Simulation summary

When the (V_Mg + Ga_Mg) complex in rock-salt MgO (charge +1, spin 1, about C2v symmetry, nucleus: Mg with 6 O at 2.04 to 2.15 Å, 2.15 Å from the atom with the most spin, mean of 4 alike) is calculated with DD-PBE0 on HSE06 geometries (remark: the isotropic part lacks core polarization), the ²⁵Mg Fermi contact term a_iso is 1.07 MHz and the axial component b of the ²⁵Mg hyperfine tensor (A_∥ = A_iso + 2b) is -0.12 MHz.